First-principles data

Formula & System & Functional & Remark & Result \\
\hline
otherwise H-saturated Si(110) & reaction NH3(g) → NH2* + H* (dissociative adsorption) at two top atoms that face each other across a trough (bare Si and bare Si), 1.25 nm² supercell & rev-vdW-DF2//r²SCAN+rVV10 & not checked against measurements & adsorption energy before reaction (negative if bound) -1.67 eV; reaction energy (from the separated reactants to the product) -2.45 eV \\
amorphous Si₃N₄ substrate covered with NH₂ at 4.3 per nm² and NH at 4.3 per nm² & etch step (*N)2(*NH)Si(NH2) + HCl(g) → (*N)2(*NH)SiCl + NH3(g) (HCl replacing NH2), Si site, reactant r(Si-N) = 1.71, 1.71, 1.81, 1.85 Å, rupture of the 1.71 Å bond, A_cell = 1.16 nm² & r²SCAN+rVV10 & not checked against measurements; a proton is already shared or passed in the adsorbed state; one patch of a glass that a learned potential made; one site of one small amorphous model; the surface is metastable, as it has a lower form & adsorption energy before reaction (negative if bound) -1.19 eV \\
silanol-terminated SiO₂(101) in the α-cristobalite structure, α_OH = 4.9 OH/nm² (single silanols only) & reaction O-H* + Ni(EtCp)2 → O-Ni(EtCp)* + EtCpH (first ligand exchange), 1.63 nm² supercell & rev-vdW-DF2//r²SCAN+rVV10 & not checked against measurements & adsorption energy before reaction (negative if bound) -0.73 eV; reaction energy (from the separated reactants to the separated products) 0.28 eV; reaction energy (from the separated reactants to the separated products, at the best site found) 0.33 eV; reaction energy (from the separated reactants to the adsorbed products, before desorption) -0.25 eV; desorption energy of the gaseous product 0.54 eV \\
H/Ge(110) at a coverage of one H on every top-layer Ge atom & etch step (*Ge)(*GeH)2Ge• + CCl4(g) → (*Ge)(*GeH)2GeCl + CCl3(g) (the dangling bond taking Cl from CCl4), cell area 1.36 nm² & HSE06-D3(BJ)//r²SCAN+rVV10 with a ωB97M-V cluster correction & not checked against measurements & adsorption energy before reaction (negative if bound) -0.32 eV; reaction energy (from the separated reactants to the separated products) -0.88 eV; reaction energy (from the separated reactants to the adsorbed products, before desorption) -1.17 eV; desorption energy of the gaseous product 0.29 eV \\